compound, space group, system, theory, remark, result
rearrangement of adsorbed Ta(CH3O)5(NH3) to adsorbed Ta(CH3OH)(CH3O)4(NH2) on the N-terminated (10-11) surface of ε-TaN, -, -, harmonic transition-state theory on RPBE//rev-vdW-DF2, "the barrier may be too low, as DFT didn't follow the whole path; a much lower path may exist", log10 of the forward rate constant in s⁻¹ (200 °C) -7.4; log10 of the forward rate constant in s⁻¹ (300 °C) -3.9; log10 of the forward rate constant in s⁻¹ (400 °C) -1.4; log10 of the backward rate constant in s⁻¹ (300 °C) -0.9
PtAl2, Fm-3m, "fluorite-type structure, under a constant hydrostatic tension of 2 GPa, in shear on (001) along [110], other stresses relaxed, stress and strain counted from the hydrostatic state", r2SCAN, past the first instability in r2SCAN, strain normal to the plane (at 14% shear strain) -2.1 %; strain normal to the plane (at 17.5% shear strain) -3.4 %; strain normal to the plane (at 21% shear strain) -4.9 %; strain normal to the plane (at 24.5% shear strain) -6.3 %; strain normal to the plane (at 28% shear strain) -7.8 %; strain normal to the plane (at 31.5% shear strain) -9.0 %
hexagonal lanthanum oxide, P-3m1, "Sc incorporated on the La sublattice neighboring a vacant La site (Sc_La–Va_La), lowest-energy state along the hop path", HSE06, a rival form or path lies close; not checked against measurements, "relaxation volume (charge -3, Fermi level at the valence band top) 3.5 Å³; relaxation volume (charge -3, Fermi level at the conduction band bottom) 1.0 Å³"
monoclinic hafnium oxide, P2_1/c, "C incorporated on the O sublattice neighboring Ta incorporated on the Hf sublattice (C_O–Ta_Hf), charge +2, spin 1/2, on the O site with 3 Hf at a mean 2.08 Å, about C1 symmetry, nucleus: O with 1 Ta at 2.01 Å and 2 Hf at 2.11 to 2.20 Å, 2.6 Å from the atom with the most spin", DD-PBE0 on HSE06 geometries, -, isotropic ¹⁷O hyperfine coupling a -13.5 MHz; axial ¹⁷O hyperfine coupling b (A∥ = a + 2b) -8.77 MHz; quadrupole coupling eQVzz/h of ¹⁷O -2.02 MHz; net spin on the atom (in its Voronoi cell) 0.058 electrons
a-ZnSnO3, -, "reaction Zn-O + HF → Zn-F + H-O of one molecule with one Zn-O bond, at one 2 Å bond picked for a low transition state and for a low product, with the attacked Zn bonded to 4 O, and the leaving O to 1 Zn and 2 Sn at angles of 102° and 117° to the bond", PBE0-D3(BJ) on r2SCAN+rVV10 geometries, the same calculation in r2SCAN+rVV10 missed its lab check on reaction energies; a learned potential made the glass; other bonds change too; the search is unsure in glasses with a metal; the molecule falls apart with no barrier; the attacked bond doesn't fully break; includes a lasting rearrangement of the glass, "reaction energy (from the free gas and the empty glass, negative if favourable) -1.65 eV"
free-standing 2H-WS2 monolayer with an Al interstitial inside the layer, -, -, r2SCAN+rVV10, the same atoms are lower as another defect; such values missed their lab check, transition level above valence band (0/-1) 1.41 eV; transition level below conduction band (0/-1) 0.56 eV; transition level relative to the vacuum level (0/-1) -4.54 eV
"substitutionally Ta-doped HfS2 (P-3m1, 11.1% of Hf sites, 1.7×10²¹ cm⁻³)", -, "non-SOC calculation, bulk layered phase, ordered array of charge-neutral dopants, undoped lattice constants from r2SCAN+rVV10", TASK on r2SCAN+rVV10 geometries, not checked against measurements; its carriers are neither clearly free nor bound, "band velocity relative to the undoped band's (corrected for the array's band folding, conduction band, at the level that one electron per dopant would reach) 0.99; spectral weight kept by the unfolded band (conduction band, at the level that one electron per dopant would reach) 75 %; share of the band on Ta (conduction band, at the level that one electron per dopant would reach) 35 %; share of the band on the replaced atom before doping (conduction band, at the level that one electron per dopant would reach) 8.4 %"
gallium nitride, -, "Mn incorporated on the Ga sublattice neighboring a vacant Ga site (Mn_Ga–Va_Ga), charge -3, spin 2, about Cs symmetry, nucleus: N with 1 Mn at 1.83 Å and 2 Ga at 1.87 Å, 1.83 Å from the atom with the most spin", PBEsol on HSE06 geometries, may be spin-contaminated, isotropic ¹⁴N hyperfine coupling a 1.49 MHz; axial ¹⁴N hyperfine coupling b (A∥ = a + 2b) -2.65 MHz; quadrupole coupling eQVzz/h of ¹⁴N -1.43 MHz; net spin on the atom (in its Voronoi cell) -0.051 electrons
alpha-alumina, R-3c, "vanadium incorporated on the Al sublattice, charge -1, spin 3/2, about C3 symmetry, nucleus: Al with 6 O at 1.86 to 1.99 Å, 3.51 Å from the atom with the most spin, mean of 3 alike", r2SCAN on HSE06 geometries, -, quadrupole coupling eQVzz/h of ²⁷Al -5.07 MHz; net spin on the atom (in its Voronoi cell) 0.003 electrons
HfZrO4, Pc, "La on Hf's site next to W on Hf's site, polar orthorhombic phase, Hf and Zr in alternate (001) planes, charge -1, spin 1, about C1 symmetry, nucleus: Zr with 7 O at 2.03 to 2.26 Å, 3.45 Å from the atom with the most spin", DD-PBE0 on HSE06 geometries, hardly checked against measurements for such a metal; the isotropic part is numerically unsure by about 3 MHz; the isotropic part lacks core polarization, isotropic ⁹¹Zr hyperfine coupling a -6.08 MHz
ordered Ga0.75Al0.25P, P-43m, "Bi incorporated on the Ga sublattice (Bi_Ga), ordered alloy", G₀W₀@r2SCAN + r2SCAN relaxation energies, "spin-orbit coupling matters here, and is left out; not converged with the cell's size; not checked against measurements", transition level above valence band (+2/+1) 0.61 eV; transition level above valence band (+1/0) 1.15 eV
"hexagonal wurtzite-phase CdS, space group P6₃mc (No. 186), with Al on 6.25% of the Cd sites (1.2×10^21 cm^-3)", -, "ordered neutral dopants, r2SCAN+rVV10 lattice parameters of the pristine host, spin-orbit coupling neglected", HSE06 on r2SCAN geometries, not checked against measurements, "dopant scattering potential for electrons (rms matrix element times cell volume, between states 0.47 Å⁻¹ apart and 0.85 eV from the band edge) 86 eV Å³"